amorphous Ga-Zn oxide (Ga:Zn = 1:5), H atom (neighbours Zn at 1.68 Å (which has 3 O), Zn at 1.77 Å (3 O); nearest O at 2.67 and 2.90 Å) at an O vacancy holding two H (charge +2; as one H on metal and a hydroxyl; the missing O was bonded to 4 Zn; nearest metals Zn at 2.1 Å, Zn at 2.2 Å, Zn at 2.3 Å, Zn at 2.8 Å and Zn at 3.7 Å); r2SCAN meta-GGA (remark: such values missed their lab check, which had only other elements; a learned potential made the glass); ²H quadrupole coupling constant C_Q 0.044 MHz; η (EFG) 0.66
(112) Al2Cu surface [I4/mcm, no. 140], outer planes as cut: Al/Al/Al2Cu2/Al at depths of 0.0/0.8/1.4/2.1 Å, axes: 6.0 × 6.0 × 4.9 Å; optB88-vdW//rev-vdW-DF2 (remark: not checked against measurements); E_vac − EF 4.31 eV